Simulation summary

hexagonal Ca3AgIn3Sn2 [P-62m, hexagonal] by r2SCAN → number of electrons in occupied 4d states per Ag atom 9.8, DOS-weighted average of E − E_F over occupied Ag 4d states -5.22 eV, number of electrons in occupied 5s states per In atom 1.3, DOS-weighted average of E − E_F over occupied In 5s states -5.61 eV, number of electrons in occupied 5p states per In atom 2.5, DOS-weighted average of E − E_F over occupied In 5p states -2.84 eV